Calculations on the aluminum-zirconium pair (Al_Hf–Zr_Hf) in hafnium oxide HfO2 (Pca2_1) with HSE06 yield a transition level above valence band (+1/0) of 0.48 eV, a transition level below conduction band (+1/0) of 5.61 eV, a transition level above valence band (0/-1) of 1.00 eV and a transition level below conduction band (0/-1) of 5.08 eV.